With r2SCAN meta-GGA, we obtain for La2ZnSi3 in Fmmm a colour CIELAB (L*) of 73, a colour CIELAB (a*) of -2, a colour CIELAB (b*) of 7 and a colour CIELAB (C*) of 7.

Calculations on Ga3Y7N2 in Cmmm with r2SCAN meta-GGA yield a colour CIELAB (L*) of 77, a colour CIELAB (a*) of 0.00, a colour CIELAB (b*) of 0.00 and a colour CIELAB (C*) of 0.00.